Within r2SCAN, Al1 In4 Sb5 in R-3m, #166 is found to have a formation energy per atom of -0.03 eV atom⁻¹.
Within N12, Au3 Nb1 Ni1 in C2/c, #15 (remark: doubtful: it includes the strain energy of another functional's geometry) is found to have a formation energy per atom of -0.04 eV atom⁻¹.
Mg1 O2 Ta1 in C2/m, #12 was studied in vdW-DF-C09, where its formation energy per atom equals -2.33 eV atom⁻¹.
AuCo2Sn2 in Pmma was studied in PBEsol, where its formation energy per atom equals -0.14 eV atom⁻¹.
Within r2SCAN, Ti4CoO8 in C2/m is found to have a formation energy per atom of -2.87 eV atom⁻¹.
Within BEEF-vdW, C17Fe5PtO16 in P-1 (remark: doubtful: it includes the strain energy of another functional's geometry) is found to have a formation energy per atom of -0.69 eV atom⁻¹.
Rh2 Ru1 Ti3 in P4/mmm, #123 was studied in r2SCAN, where its formation energy per atom equals -0.81 eV atom⁻¹.
Bi1 Sc1 Zr1 in I4/mmm, #139 was studied in optPBE-vdW, where its formation energy per atom equals -0.48 eV atom⁻¹.
Ca2 F2 O1 in P-3m1, #164 was studied in r2SCAN, where its formation energy per atom equals -3.77 eV atom⁻¹.
AgGa2S3Br in Cm was studied in PBEsol, where its formation energy per atom equals -0.63 eV atom⁻¹.
C2 F6 O1 in P2_1/m, #11 was studied in rev-vdW-DF2, where its formation energy per atom equals -1.26 eV atom⁻¹.
LuCuSb2 in P4/nmm was studied in r2SCAN, where its formation energy per atom equals -0.57 eV atom⁻¹.
Within MACE-MPA-0 (machine-learned potential), Al12 Cu1 Rh1 in R-3, #148 is found to have a formation energy per atom of -0.14 eV atom⁻¹.
NbSnPtTe6 in R3 was studied in LDA (remark: doubtful: it includes the strain energy of another functional's geometry), where its formation energy per atom equals -0.24 eV atom⁻¹.
Nb1 Se4 Ta2 in Pm, #6 was studied in r2SCAN, where its formation energy per atom equals -0.90 eV atom⁻¹.
Within MACE-MPA-0 (machine-learned potential), Ba3 Ca1 Hf2 O8 in P-3m1, #164 is found to have a formation energy per atom of -3.18 eV atom⁻¹.
Within MACE-MPA-0 (machine-learned potential), Ca1 Ge1 O4 Sr1 in Cmcm, #63 is found to have a formation energy per atom of -2.57 eV atom⁻¹.
Cr1 Ga1 in Fd-3m, #227 was studied in SevenNet-0 (machine-learned potential), where its formation energy per atom equals 0.11 eV atom⁻¹.
ZrMoSe2Te2 in P-3m1 was studied in r2SCAN+rVV10, where its formation energy per atom equals -0.64 eV atom⁻¹.
Au5 Pt1 in P2/m, #10 was studied in r2SCAN (remark: doubtful: it includes the strain energy of another functional's geometry), where its formation energy per atom equals 0.02 eV atom⁻¹.
Within r2SCAN-L, Rh1 Ru7 in Fm-3m, #225 (remark: doubtful: it includes the strain energy of another functional's geometry) is found to have a formation energy per atom of 0.10 eV atom⁻¹.
Ge1 O8 Si2 Zr1 in I-42m, #121 was studied in LDA (remark: doubtful: it includes the strain energy of another functional's geometry), where its formation energy per atom equals -2.65 eV atom⁻¹.
Ge3 Mo4 Si1 Zr4 in Pm, #6 was studied in BLYP (remark: doubtful: it includes the strain energy of another functional's geometry), where its formation energy per atom equals -0.46 eV atom⁻¹.
YZrN2 in P4/mmm was studied in LDA, where its formation energy per atom equals -2.12 eV atom⁻¹.
In2 Sb1 Se1 in R-3m, #166 was studied in BLYP (remark: doubtful: it includes the strain energy of another functional's geometry), where its formation energy per atom equals -0.13 eV atom⁻¹.
Within HSE06, Au1 Ir1 Ti4 in P4/mmm, #123 (remark: doubtful: it includes the strain energy of another functional's geometry) is found to have a formation energy per atom of -0.61 eV atom⁻¹.
Ag1 Ga1 Mg1 Se3 in Cm, #8 was studied in rSCAN (remark: doubtful: it includes the strain energy of another functional's geometry), where its formation energy per atom equals -0.82 eV atom⁻¹.
Al4 La2 Mg1 Zn3 in P-4m2, #115 was studied in r2SCAN, where its formation energy per atom equals -0.43 eV atom⁻¹.
Within PBEsol, Ba1 Bi4 Ca3 H4 Mg4 in I4mm, #107 is found to have a formation energy per atom of -0.59 eV atom⁻¹.
Within HSE06, As3 Ca6 P1 in Cm, #8 (remark: doubtful: it includes the strain energy of another functional's geometry) is found to have a formation energy per atom of -1.25 eV atom⁻¹.
Ba8 La1 Se10 Y1 in P4, #75 was studied in PBEsol, where its formation energy per atom equals -2.00 eV atom⁻¹.
Within HSE06+D3(BJ), Br1 Hf2 I1 N2 in Pmm2, #25 is found to have a formation energy per atom of -1.90 eV atom⁻¹.